Computed values

[PBEsol] aluminum trifluoride (Pm-3m, #221), (001)-plane biaxial strain: -2% (remark: doubtful): hole effective mass (harmonic mean over directions) = 2.521 mₑ
[LDA] 21R-silicon carbide (R3m, #160), under biaxial strain of +1.5% in the (11-20) plane, other dimensions fixed: hole effective mass (harmonic mean over directions) = 0.669 mₑ, half-trace of the in-plane stress tensor (compression negative) = 8.421 GPa; vs measured: unstrained SiC (α, P63mc): hole mass = 1 m_e (weighted average)
[vdW-DF-C09] RbAlPBr (Cc), +0.5% biaxial strain in the (100) plane: hole effective mass (harmonic mean over directions) = 1.721 mₑ, ΔE vs. the undeformed cell = 0.178 meV per atom, half-trace of the in-plane stress tensor (compression negative) = 0.184 GPa
[PBE+rVV10L] MgLa2O4 (I4/mmm, #139), +1.6% [110] uniaxial strain (remark: doubtful): hole effective mass (harmonic mean over directions) = 1.764 mₑ
[PBEsol] MgSO4 (Cmcm), -0.5% biaxial strain in the (001) plane (remark: doubtful): hole effective mass (harmonic mean over directions) = 2.070 mₑ
[LDA] LiNbO3 (C2/m), -2.25% biaxial strain in the (010) plane: hole effective mass (harmonic mean over directions) = 1.447 mₑ
[PBEsol] LuInGa2O6 (P-3m1, #164), using the ScInGa2O6 cell parameters (remark: doubtful): hole effective mass (harmonic mean over directions) = 2.573 mₑ
[PBE] MgCd2S3 (P63mc, #186), (10-10)-plane biaxial strain: +1%: hole effective mass (harmonic mean over directions) = 0.469 mₑ, ΔE vs. the undeformed cell = 1.029 meV per atom, half-trace of the in-plane stress tensor (compression negative) = 0.772 GPa
[PBEsol] Cd3Zn3S5Se (P3m1, #156), +1% [11-20] uniaxial strain: hole effective mass (harmonic mean over directions) = 0.335 mₑ, ΔE vs. the undeformed cell = 0.372 meV per atom, uniaxial normal stress (compression negative) = 0.625 GPa
[r2SCAN] Mg2Cd2SSeTe2 (Pmm2, #25), (001)-plane biaxial strain: +1%: hole effective mass (harmonic mean over directions) = 0.373 mₑ, ΔE vs. the undeformed cell = 0.722 meV per atom, half-trace of the in-plane stress tensor (compression negative) = 0.417 GPa
[LDA] Sr2HfTiO6 (Amm2, #38), +2.4% [100] uniaxial strain: hole effective mass (harmonic mean over directions) = 1.465 mₑ
[PBE] CaMnSe2 (I41/amd, #141) (remark: doubtful): hole effective mass (harmonic mean over directions) = 0.551 mₑ, maximum local spin moment = 4.332 μB
[MS2] ordered GaP0.125As0.875 (Pm, #6): hole effective mass (harmonic mean over directions) = 0.110 mₑ
[GLLB-SC] ordered MoSe0.25Te1.75 (Pm, #6): hole effective mass (harmonic mean over directions) = 1.902 mₑ
[PBE] Pb2HfZrO6 (R3m, #160), +1% [11-20] uniaxial strain, lateral dimensions fixed (remark: doubtful): hole effective mass (harmonic mean over directions) = 0.765 mₑ
[PBEsol] MgCdSn2O6 (Pmn21, #31), (001)-plane biaxial strain: -0.75% (remark: doubtful): hole effective mass (harmonic mean over directions) = 2.713 mₑ
[PBEsol] Al5InTe3Se3, two-dimensional structure, in-plane strain: +2%, biaxial: hole effective mass (harmonic mean over directions) = 2.002 mₑ, ΔE vs. the undeformed cell = 6.253 meV per atom, average in-plane stress (tensile positive) = 1.451 N/m
[LDA] GaAsP2S6 (R3, #146): hole effective mass (harmonic mean over directions) = 0.812 mₑ
[rSCAN] MgZn4S3Se2 (R3m, #160), (0001)-plane biaxial strain: -1.6%: hole effective mass (harmonic mean over directions) = 0.416 mₑ
[PBEsol] ordered Ti0.75Zr0.25O2 (P-4m2, #115) (remark: doubtful): hole effective mass (harmonic mean over directions) = 1.107 mₑ
[PBEsol] In4GaAl2P7 (R3m, #160), -1% [0001] uniaxial strain: hole effective mass (harmonic mean over directions) = 0.223 mₑ, ΔE vs. the undeformed cell = 0.921 meV per atom, uniaxial normal stress (compression negative) = -1.241 GPa
[r2SCAN] GaAl7P8 (Pm), -2% uniaxial strain along [010]: hole effective mass (harmonic mean over directions) = 0.439 mₑ, ΔE vs. the undeformed cell = 3.675 meV per atom, uniaxial normal stress (compression negative) = -2.888 GPa
[LDA] Cu2InScO4 (P2/m), on the lattice of Cu2InAlO4 (remark: doubtful): hole effective mass (harmonic mean over directions) = 0.955 mₑ
[r2SCAN+D3(BJ)] ZnSnO2 (P4mm): hole effective mass (harmonic mean over directions) = 0.877 mₑ
[PBEsol] Ge4P2BrCl, two-dimensional structure, uniaxial strain ε_yy = +1.5%, y in-plane and ⊥ shortest lattice vector (remark: doubtful): hole effective mass (harmonic mean over directions) = 0.707 mₑ
[r2SCAN] Cs2Cu2TiSe4 (P42/mcm), at 2 GPa (remark: doubtful): hole effective mass (harmonic mean over directions) = 1.710 mₑ
[rev-vdW-DF2] ordered ZnS0.5Te0.5 (P-4m2, #115): hole effective mass (harmonic mean over directions) = 0.203 mₑ
[SCAN] rhombohedral perovskite potassium niobium oxide, under biaxial strain of +2% in the (0001) plane, other dimensions fixed (remark: doubtful): hole effective mass (harmonic mean over directions) = 1.702 mₑ
[LDA] Ca2LaNbO6 (Pmm2, #25) (remark: doubtful): hole effective mass (harmonic mean over directions) = 2.901 mₑ
[r2SCAN] BaCdF4 (P4/mmm, #123) (remark: doubtful): hole effective mass (harmonic mean over directions) = 2.923 mₑ
[GFN1-xTB (tight binding)] ordered Ge0.5Si2.5N4 (Pm, #6), under biaxial strain of +3% in the (001) plane, other dimensions fixed: hole effective mass (harmonic mean over directions) = 1.867 mₑ, ΔE vs. the undeformed cell = 26.25 meV per atom, half-trace of the in-plane stress tensor (compression negative) = 11.38 GPa
[PBE+D3(BJ)] InSbI6 (R3, #146): hole effective mass (harmonic mean over directions) = 1.173 mₑ